DFT results

An ordered monolayer of the thiol C11H24OS (R-SH → RS* + ½ H2, R = 11-hydroxyundecyl) on bare Pt(111) substrate (packing density 5 molecules/nm², 1 per supercell) was studied in optB88-vdW on rev-vdW-DF2 geometries (remark: not checked against measurements), where its reaction energy per molecule (from the uncoated surface and the gas, negative if favourable) equals -2.66 eV.
An ordered monolayer of the thiol C6H5F9S (R-SH → RS* + ½ H2, R = 1H,1H,2H,2H-perfluorohexyl) on pristine RuAl(110) (packing density 2.28 molecules/nm², 2 per supercell) was studied in rev-vdW-DF2 (remark: not checked against measurements; r2SCAN+rVV10's magnetism here may be an artefact), where its reaction energy per molecule (from the uncoated surface and the gas, negative if favourable) equals -2.52 eV, its reaction energy per area (from the uncoated surface and the gas, negative if favourable) equals -5.8 eV/nm² and its work function of the uncoated surface equals 4.95 eV.
Within optB88-vdW on rev-vdW-DF2 geometries, an ordered monolayer of the thiol C7H8S (R-SH → RS* + ½ H2, R = benzyl) on bare Cu(100) substrate (packing density 3.94 molecules/nm², 2 per supercell) (remark: not checked against measurements; without the metal adatoms that real thiolates bind) is found to have a reaction energy per molecule (from the uncoated surface and the gas, negative if favourable) of -1.96 eV.
Within r²SCAN+rVV10 on rev-vdW-DF2 geometries, an ordered monolayer of the carboxylic acid C11H5F17O2 (R-COOH → RCOO* + H*, R = 1H,1H,2H,2H-perfluorodecyl, H* on a surface anion) on bare tetragonal SrTiO3(001), SrO-ended (2.2 molecules per nm², 2 per cell) (remark: not checked against measurements) is found to have a reaction energy per molecule (from the uncoated surface and the gas, negative if favourable) of -3.27 eV.
Within BEEF-vdW on rev-vdW-DF2 geometries, an ordered monolayer of the thiol C8H18S (R-SH → RS* + ½ H2, R = octyl) on pristine NiAl(110) (packing density 4.33 molecules/nm², 1 per supercell) (remark: not checked against measurements) is found to have a reaction energy per molecule (from the uncoated surface and the gas, negative if favourable) of -1.21 eV and a work function of the uncoated surface of 4.93 eV.
Within r²SCAN+rVV10 on rev-vdW-DF2 geometries, an ordered monolayer of the phosphonic acid C10H6F17O3P (R-PO(OH)2 → RPO3H* + H*, R = 1H,1H,2H,2H-perfluorodecyl, H* on a surface anion) on clean rutile GeO2(110) (packing density 2.24 molecules/nm², 2 per supercell) (remark: not checked against measurements; sensitive to the slab's thickness; protons moved, so the layer isn't quite the equation's product) is found to have a reaction energy per molecule (from the uncoated surface and the gas, negative if favourable) of -4.27 eV.
Within BEEF-vdW on rev-vdW-DF2 geometries, an ordered monolayer of the thiol C10H5F17S (R-SH → RS* + ½ H2, R = 1H,1H,2H,2H-perfluorodecyl) on bare Rh(111) substrate (packing density 2.68 molecules/nm², 1 per supercell) (remark: not checked against measurements) is found to have a reaction energy per molecule (from the uncoated surface and the gas, negative if favourable) of -2.43 eV and a work function of the uncoated surface of 5.36 eV.
An ordered monolayer of the silanetriol C12H25F3O3Si (O-H* + R-Si(OH)3 → O-Si(OH)2R* + H2O, R = 12,12,12-trifluorododecyl) on β-Si3N4(0001) with OH at 6.0 × 10¹⁴ cm⁻² and NH at 6.0 × 10¹⁴ cm⁻² (packing density 2 molecules/nm², 1 per supercell) was studied in r²SCAN+rVV10 on rev-vdW-DF2 geometries (remark: not checked against measurements; the silanes aren't cross-linked; the uncoated surface has a lower, rebuilt form), where its reaction energy per molecule (from the uncoated surface and the gas, negative if favourable) equals -1.59 eV.